C₆HfTa₅ in P3̄m1 by revPBE (remark: doubtful: it includes the strain energy of another functional's geometry) -> energy of formation -0.72 eV/atom
C₂HfSi in P3m1 by DFT (PBE) (remark: doubtful: it includes the strain energy of another functional's geometry) -> energy of formation -0.11 eV/atom
InBPAs in R3m by DFT (PBEsol) -> energy of formation 0.13 eV/atom
Hf3Sn in Fm-3m by DFT (r2SCAN) -> energy of formation -0.03 eV/atom
K3Cl2Br in P-6m2, P-6m2 order with 25% unlike pairs by DFT (PBE) -> energy of formation -1.91 eV/atom
berlinite (aluminum phosphate) by DFT (r2SCAN) -> energy of formation -2.93 eV/atom; vs experimental value: formation enthalpy = -1733 kJ/mol (hexagonal, 298 K)
GeMg₂Se₆Ti in R3 by DFT (PBE) -> energy of formation -0.78 eV/atom
W3Ge2Si4 in Fmm2 by DFT (r2SCAN) -> energy of formation -0.14 eV/atom
HfZrO₄ (HZO) in I4₁/a by DFT (PBEsol) -> energy of formation -3.57 eV/atom
Si₃Sn in P3m1 by WC -> energy of formation 0.14 eV/atom
H₃MgTi in Cmcm by DFT-LDA (remark: doubtful: it includes the strain energy of another functional's geometry) -> energy of formation -0.35 eV/atom
GeSi in P6₃/mmc by DFT (r2SCAN) (remark: doubtful: it includes the strain energy of another functional's geometry) -> energy of formation 0.46 eV/atom
C₂NbTa in P6̄m2 by PET-OMat-S (machine-learned potential) -> energy of formation -0.18 eV/atom
Ge₅Si₄Zr in R3m by DFT (PBE) -> energy of formation 0.13 eV/atom
AlNi₄Si in P6̄m2 by SevenNet-l3i5 (machine-learned potential) -> energy of formation -0.53 eV/atom
GeHfO₇Sc₂ in Cm by DFT (PBEsol) -> energy of formation -3.01 eV/atom
AgLi₂Tl in Fm3̄m by DFT (PBE) -> energy of formation -0.23 eV/atom
HgZn2S3 in P63mc by DFT (PBE) -> energy of formation -0.54 eV/atom
AgNbO₇Se₂ in Cmcm by vdW-DF-cx -> energy of formation -1.25 eV/atom
Mo₃N₄W in P3m1, ordered P3m1 structure with 12% unlike-atom pairs by DFT (r2SCAN) -> energy of formation -0.45 eV/atom
ReTaTe₄ in P6̄m2 by rev-vdW-DF2 -> energy of formation -0.07 eV/atom
AgGaO2 in R3m by MACE-MPA-0 (machine-learned potential) -> energy of formation -1.29 eV/atom
Ge₅Si₇ in P3m1 by PET-OMat-S (machine-learned potential) -> energy of formation 0.03 eV/atom
GeMo₂Si₇Ta₂ in P4mm by LAK -> energy of formation -0.28 eV/atom